First-principles data

Calculations on tetragonal Ge2 Ni4 Y1 (space group P42/mnm) with DFT-PBE yield a largest atomic spin magnetic moment of 0.000 μB.
Calculations on tetragonal Ce1 Ni1 O4 Sr1 (space group I4mm) with rVV10 yield a largest atomic spin magnetic moment of 0.592 μB.
With PW91+U, we obtain for Ag2CoSnO4 (space group C2/m) (spins ferromagnetic) a largest atomic spin magnetic moment of 2.727 μB.
Calculations on rhombohedral Bi1 La2 O6 Ti1 (space group R3) (under 2 GPa pressure) with DFT-HSE06 yield a largest atomic spin magnetic moment of 0.110 μB.
Calculations on hexagonal Mn3 O8 Sb1 Zn2 (space group P63mc) with PBE+U yield a largest atomic spin magnetic moment of 4.410 μB.
Calculations on hexagonal Mn1 O9 Sb2 Sr3 (space group P63/mmc) with DFT-r2SCAN yield a largest atomic spin magnetic moment of 4.460 μB.
Calculations on monoclinic Cd2 O7 P1 V1 (space group P21) with DFT-r2SCAN yield a largest atomic spin magnetic moment of 0.000 μB.
Calculations on orthorhombic Co1 F6 Ga1 Rb1 (space group Imma) with PBE+U yield a largest atomic spin magnetic moment of 2.790 μB.
With DFT-r2SCAN, we obtain for tetragonal Ge2 In6 O9 V1 (space group I4/mmm) a largest atomic spin magnetic moment of 2.410 μB.
With DFT-PBE, we obtain for cubic europium titanate a largest atomic spin magnetic moment of 6.496 μB.
With DFT-PBE, we obtain for orthorhombic Fe2 Si3 Zr3 (space group Cmcm) a largest atomic spin magnetic moment of 0.000 μB.
With HSEsol, we obtain for H4NiO2Cl2 (space group C2/m) a largest atomic spin magnetic moment of 1.696 μB.
With DFT-r2SCAN, we obtain for NaY2FeO6 (space group R-3) a largest atomic spin magnetic moment of 2.596 μB.
Calculations on orthorhombic Au2 Cr1 F7 Mg1 (space group Imma) with DFT-r2SCAN yield a largest atomic spin magnetic moment of 2.860 μB.
With PBE+U, we obtain for Na2NiInF7 (space group Imma) a largest atomic spin magnetic moment of 1.830 μB.
Calculations on orthorhombic Fe1 La1 Sb3 (space group Pbcm) with DFT-PBE yield a largest atomic spin magnetic moment of 1.480 μB.
With DFT-PBE, we obtain for BaMnPd3B (space group Pnma) a largest atomic spin magnetic moment of 3.820 μB.
With PBE+U, we obtain for monoclinic Cr2 Cs3 O5 Rb1 (space group Cm) a largest atomic spin magnetic moment of 2.900 μB.
With PBE+U, we obtain for Mn2Ti2Sb2O11 (space group C2/m) a largest atomic spin magnetic moment of 3.040 μB.
Calculations on MnCo4B2Si (space group I4/mcm) with DFT-PBE yield a largest atomic spin magnetic moment of 2.510 μB.
Calculations on IrMn3F12 (space group Im-3m) with PBE+U yield a largest atomic spin magnetic moment of 4.260 μB.
Calculations on rhombohedral Au3 Ni6 Sr2 (space group R-3c) with DFT-PBE yield a largest atomic spin magnetic moment of 0.450 μB.
Calculations on calcite-type manganese carbonate (ε_biax = +1% in the (10-10) plane) with DFT-PBEsol yield a largest atomic spin magnetic moment of 4.458 μB, an E_strain of 0.964 meV atom⁻¹ and an average in-plane stress (σxx + σyy)/2 (tensile > 0) of 1.628 GPa. In the lab, unstrained MnCO3 (calcite, R-3c) shows an ordered moment of 5 μB (for Mn).
Calculations on orthorhombic Eu1 K1 Pd5 Zn5 (space group Cmm2) with revPBE+U yield a largest atomic spin magnetic moment of 6.929 μB.